First-principles data

We ran ωB97X-D3(BJ) on the bimolecular gas-phase abstraction step SiCl3 + RhCl3 → SiCl4 + RhCl2 and found that its Hirshfeld charge on the Rh in the first product is 0.49 e, its Si-Cl distance (new bond in the second product) is 2.02 Å, its Si-Cl Mayer bond order (new bond in the second product) is 1.25 and its Hirshfeld charge on the Si in the second product is 0.34 e.

We ran ωB97X-D3(BJ) on the gas-phase abstraction Rh(acac)3 + H → Rh(CH3C(O)CHC(CH2)O)(acac)2 + H2 (acac: acetylacetonate) and found that its Hirshfeld charge on the Rh in the first product is 0.56 e, its H-H distance (new bond in the second product) is 0.76 Å and its H-H Mayer bond order (new bond in the second product) is 1.00.